DFT results

B2 YRh | rev-vdW-DF2 | electronic DOS in a window of about ±0.2 eV centered on the Fermi energy: 0.525 states/eV per atom
TaWGe2Si2 (space group Amm2, No. 38), (010) slab, film 4.6 angstroms in thickness | r2SCAN | electronic DOS in a window of about ±0.2 eV centered on the Fermi energy: 0.728 states/eV per atom
AuCuSn2 (space group Pnnm), (010) surface, 7.3 Å film | PBEsol | electronic DOS in a window of about ±0.2 eV centered on the Fermi energy: 0.510 states/eV per atom
WRuO4 (space group Cmmm), (010) surface, 13.7 Å film | PBE | electronic DOS in a window of about ±0.2 eV centered on the Fermi energy: 0.446 states/eV per atom